Calculated properties

Task: estimate the r2SCAN result for Ni2 P2 Sr1 (I4/mmm, #139) (under biaxial strain of -1.2% in the (110) plane).
Answer: density of states within about 0.2 eV of the Fermi level 0.589 states/eV per atom, energy relative to the unstrained cell 1.712 meV/atom and mean in-plane stress, positive in tension -1.354 GPa

Q: What does PBEsol give for ordered RbZnP0.5As0.5 (P3m1, #156) (remark: without LO-TO splitting)?
A: The highest zone-center phonon frequency is 276 cm-1.

Task: estimate the PBEsol+DMFT result for S2 V1 (P42/mnm, #136) (under +2.25% shear between [001] and [110]).
Answer: calculated band gap 0.00 eV

Task: estimate the HSE06 result for InPt5Pd2 (I4/mmm).
Answer: calculated band gap 0.00 eV

Q: What does r2SCAN give for Mg1 O3 Zr1 (R-3c, #167)?
A: The calculated band gap is 4.73 eV.

Task: estimate the r2SCAN+D3(BJ)-ATM result for C4H6N4O3Se2 (P-1, #2) (remark: doubtful).
Answer: hole mass (harmonic mean over directions) 6.056 m_e

Task: estimate the r2SCAN+D3(BJ) result for Al1 P1 S1 Si1 (P3m1, #156).
Answer: calculated band gap 1.24 eV

Q: What does r2SCAN give for O5 V1 W1 (C2/c, #15)?
A: The density of states within about 0.4 eV of the Fermi level is 0.378 states/eV per atom.